crystal, symmetry, case, method, remark, result
diffusion of the pair of substitutional B and a vacancy on Si sites in bulk C54 TiSi2, -, -, PBEsol, the same calculation in r2SCAN missed its lab check, migration activation energy 0.96 eV
a-Si3N4 surface model with 4.3 NH2 sites and 4.3 NH sites per nm², -, "etch step (*N)3Si(OH) + H2O(g) + H2O(g) → (*N)2Si(OH)2 + *NH + H2O(g) (H2O breaking the Si-N back bond, with a second H2O as the proton's relay), at the Si that starts bonded to O at 1.65, N at 1.73, N at 1.78 and N at 1.79 Å, whose 1.78 Å bond breaks, 1.16 nm² cell", r2SCAN+rVV10, "its edge-sharing tetrahedra may be unusually reactive; one patch of a glass that a learned potential made; one site of one small amorphous model; the surface is metastable, as it has a lower form", length of the new silicon–oxygen bond in the reaction product 1.64 angstrom; length of the new nitrogen–hydrogen bond in the reaction product 1.01 angstrom
non-crystalline TeO2, -, "reaction Te-O + NH3 → Te-NH2 + H-O of one molecule with one Te-O bond, at one 2.03 Å bond picked as typical, with the attacked Te bonded to 4 O, and the leaving O to 2 Te at an angle of 123° to the bond, at the transition state", r2SCAN+rVV10, a learned potential made the glass; the attacked bond doesn't fully break, imaginary vibrational frequency with the remaining glass atoms frozen 748 1/cm; Te(attacked)–O(leaving) distance 2.37 angstrom; Te–N distance (attacked atom to the molecule's N) 2.17 angstrom; distance between the attacking molecule's nitrogen and the transferring hydrogen 1.43 angstrom; interatomic distance between the departing O and the migrating H 1.14 angstrom
"hydroxylated monoclinic HfO2(-111), with 2.3 terminal OH and 2.3 bridging OH per nm²", -, "Cl atom (in C2H6ClSi; bonded to Si, and to Hf of the surface) of reacted SiMe2Cl2 (split into C2H6ClSi (on Hf and O) and Cl (on Hf)), coverage 0.76 per nm²", r2SCAN ΔSCF on r2SCAN+rVV10 geometries, not checked against measurements; other products may be lower, core-level Cl 2p3/2 binding-energy shift (relative to Cl bonded to Si in gaseous SiMe2Cl2) -1.02 eV; initial-state part of the Cl 2p3/2 shift (relative to Cl bonded to Si in gaseous SiMe2Cl2) 0.34 eV; final-state (screening) part of the Cl 2p3/2 shift (relative to Cl bonded to Si in gaseous SiMe2Cl2) -1.36 eV
α-cristobalite SiO2(101) with 4.9 single silanols per nm², -, "N atom (in Cl2H2NV; bonded to 2 H and V; donating an H bond to O) of the adsorbed product of the step O-VCl3* + NH3 → O-VCl2(NH2)* + HCl (earlier: VCl4 binds at O-H and loses Cl as HCl), coverage 0.61 per nm²", HSE06 ΔSCF on r2SCAN+rVV10 geometries, "its lab check passed, but had no case like this; the product may have lower forms", "EB(N 1s) (adsorbate-free surface E_vac = 0, calibrated to one experimental line) 404.16 eV"
(010)-oriented monoclinic HfO2 between (110)-oriented tungsten electrodes with an additional 5.6 oxygen atoms per square nanometre, -, "W atom (bonded to 1 C at 2.03 Å, 1 O at 2.55 Å and 9 W at 2.65 to 3.19 Å; bonded to the added C; in the electrode's outer plane) at C on O's site (1.5 Å outside the electrode's outer plane) in a stack", LAK ΔSCF on r2SCAN geometries, atoms' shifts narrowly missed their lab check; one small model of the interface, "W 4f7/2 BE (vs. EF, calibrated to one measured line) 31.04 eV; shift in the tungsten 4f binding energy from its average in the interior of the electrode in the structure without the defect -0.12 eV"
zinc-blende GaAs, F-43m, "Ga_As-V_As, charge +1", r²SCAN, such values missed their lab check; one k-point can split like atoms by about 0.3 eV, "initial-state shift in As 3d core-electron binding energy (ΔCEBE) from its perfect-crystal value, for a single atom 6.5 Å from the defect center 0.33 eV"
uncovered (111) face of iridium, -, "N atom (in a molecule with no bond to the surface; bonded to H and 2 Si) of intact adsorbed SiMe3(NHSiMe3), coverage 0.98 per nm²", r2SCAN ΔSCF on r2SCAN+rVV10 geometries, "not checked against measurements; at best metastable, as a reacted form is lower", "core-level N 1s binding-energy shift (relative to N bonded to H and 2 Si in gaseous SiMe3(NHSiMe3), after adding the adsorbate-free surface's work function) -0.81 eV; initial-state part of the N 1s shift (relative to N bonded to H and 2 Si in gaseous SiMe3(NHSiMe3), after adding the adsorbate-free surface's work function) 0.92 eV; final-state (screening) part of the N 1s shift (relative to N bonded to H and 2 Si in gaseous SiMe3(NHSiMe3), after adding the adsorbate-free surface's work function) -1.73 eV"
amorphous SiOCN network in which 11% of the atoms are hydrogen (simulation cell Si40O40N18C10H14), -, "reaction Si-N + H2S → Si-SH + H-N of one molecule with one Si-N bond, at one 1.75 Å bond picked for a low product, with the attacked Si bonded to 2 O and 2 N, and the leaving N to 3 Si at angles of 125° and 126° to the bond", r2SCAN+rVV10, not checked against measurements; the glass is a bond-switching model, energy of the pre-reaction complex relative to the gas-phase molecule and the bare glass -0.56 eV
monoclinic ZrO2, P21/c, "Nb on Zr's site next to Si on Zr's site, charge 0, spin 1/2, about C1 symmetry, nucleus: Nb with 7 O at 2.00 to 2.51 Å, part of the defect and with the most spin", HSE06, not checked against measurements, eQV_zz/h of the ⁹³Nb nucleus 102 MHz; asymmetry parameter η 0.78
carbon dangling bond (three silicon neighbors) with added sulfur near the interface between SiO2 and the polar faces of 4H-SiC, -, "1.0 Å into the 4H-SiC from interface 2, the C face, (000-1), of 4H-SiC against SiO2", HSE06, one site in one model; a lower structure may be missing; this method missed its lab check, +1/0 trap level above the valence band edge of 4H-SiC 0.57 eV; 0/-1 trap level above the valence band edge of 4H-SiC 1.61 eV
Mo, Im-3m, "ordered alloy with Pb substituting for 1 of 16 Mo atoms, neutral Mo15Pb cell of symmetry Pm-3m, in tension along [100], other stresses relaxed", r²SCAN, -, transverse strain ε_[010] under an applied tensile strain of 15% -4.7 %; transverse strain ε_[010] under an applied tensile strain of 17.5% -5.7 %
"bare cubic TaN(100), distorted", -, "C atom (bonded to H, O and 2 C) of intact adsorbed AlMe2(OiPr), coverage 0.65 per nm²", RPBE ΔSCF on r2SCAN+rVV10 geometries, "its lab check passed, but had no case like this; the thin slab distorts; the surface is metastable, as it has a lower form; the slab is probably too thin, so it may be 0.4 eV off; the hole is probably overscreened in this small cell", "C 1s binding energy (referenced to the Fermi level, calibrated to one measured line) 287.33 eV"
MoP, P-6m2, "vacancy-mediated Mg diffusion, on Mo's site, paired with a vacancy of Mo", optB86b-vdW on r2SCAN geometries, the same calculation in r2SCAN missed its lab check; a structure wasn't relaxed in its final electronic state; a saddle isn't fully relaxed, extrinsic diffusion activation energy (fixed vacancy concentration) 3.73 eV
"*RuOF4 → *RuF4 + *O on NH*-precovered Ru(0001), 7.9 NH* nm⁻²", -, 1.02 nm² cell, RPBE//rev-vdW-DF2, "the layer rearranges into a higher form than its reference, and a lower one may exist", "Ea from the adsorbed reactant 0.45 eV; saddle-point energy with respect to the gaseous reactant -1.73 eV; change in apparent activation energy relative to the clean surface, both measured from the gas phase 1.21 eV"
amorphous indium-zinc oxide (1:2 In:Zn), -, "Zn atom (bonded to 4 O; 3.29 Å from the defect) at interstitial H (charge +1; as a hydroxyl; nearest metals Zn at 2.4 Å, Zn at 2.5 Å, In at 2.7 Å, In at 2.7 Å and Zn at 3.0 Å)", r²SCAN, "such values missed their lab check; a learned potential made the glass; the sign means little, as η is near 1", ⁶⁷Zn quadrupolar coupling constant C_Q -10.0 MHz; electric field gradient asymmetry parameter 0.92